DFT results

According to DFT (r2SCAN), La3 N4 Zr1 (I4_1/acd, #142) has a net moment of 0.00 μB per atom. According to DFT (r2SCAN), Cr1 Mo1 N4 Y1 (Cm, #8) has a volume of 14.1 Å³ per atom. At the r2SCAN+U level, Cu1 Fe1 Hf2 O6 (Pc, #7) shows a volume of 12.2 Å³ per atom. At the DFT (r2SCAN) level, Al1 Ga1 Mg1 O4 (P4_122, #91) shows an energy of formation of -2.81 eV per atom. According to DFT (r2SCAN), the (102) surface of Cs3 I1 S1 (P4/nmm, #129) has a surface energy of 0.12 J/m². At the r2SCAN+rVV10 level, H5 Ir1 O4 Th3 (P4/mmm, #123) (remark: the magnetic order is undecided) shows a largest atomic moment of 0.06 μB, a magnetisation of 0.00 T, a size of the spin polarisation at Fermi level of 0.00 % and a lead of parallel spins over the best other order of -1.9 meV per magnetic atom. At the r2SCAN+rVV10 level, P4 Sn3 Zn3 (P-1, #2) shows a density of 4.79 g/cm³, an energy above competing phases of 28 meV/atom, a cohesive energy of 3.16 eV/atom and a states at Fermi level of 0.02 per eV per atom. At the DFT (r2SCAN) level, Ba3 In1 Sb4 Y1 (P2_1/c, #14) shows an energy of formation of -1.10 eV per atom. According to DFT (r2SCAN), C1 O3 Sr1 (C2/c, #15) has an energy of formation of -2.41 eV per atom. When C1 O3 Sr1 (Pnma) is measured, the formation enthalpy is -1218.4 kJ/mol (298 K). At the DFT (r2SCAN) level, the (0001) surface of Al1 C28 Li2 S8 V3 (R-3, #148) shows a work function of 3.76 eV. At the DFT (r2SCAN) level, Be1 Ga1 N5 Sc2 Zr1 (P3m1, #156) shows a shear modulus of 99 GPa and a Young's modulus of 255 GPa. According to PBEsol+DMFT at 600 K with a fixed double counting, paramagnetic, YTh4CoPd14 (C2/m) (double counting: fixed, bands: pbesol, kelvin: 600) has a paramagnet's gap by DMFT of 0.0 eV, a mass enhancement by DMFT of 1.69, an electronic heat capacity coefficient γ by DMFT, per formula unit of 22.8 mJ/(mol K²), a paramagnet's largest lasting local moment along one axis by DMFT of 0.58 μB and a largest instantaneous local moment along one axis by DMFT of 1.44 μB. According to r2SCAN+U+rVV10, Ta2MoO7 (P21/c) has a volume of 11.7 Å³ per atom. According to r2SCAN+U, Ga2 Ni2 O5 (P2, #3) has an energy of formation of -1.75 eV per atom. According to r2SCAN+U, Magnéli phase V6O11 has a density of 4.65 g/cm³ and an energy above competing phases of -1 meV/atom. At the r2SCANh level, Ca1 Cl2 (Fm-3m, #225) shows a net moment of 0.00 μB per atom.